formula & symmetry & theory & density of states within about 0.4 eV of the Fermi level [states/eV per atom] & largest spin moment on one atom [μB] \\
\hline
URuGa5 & P4/mmm, No. 123 & r²SCAN & 0.615 & 2.129 \\